DFT results

NaRh₂Sb₂ (I4/mmm) | r2SCAN | theoretical density 7.03 g/cm³ | cohesive energy 3.87 eV per atom | DOS at EF 0.35 per eV per atom
AgIrF₇ (Imma) | PBE | theoretical density 4.06 g/cm³ | energy relative to the most stable decomposition products 6 meV/atom | cohesive energy 3.40 eV per atom | DOS at EF 0.69 per eV per atom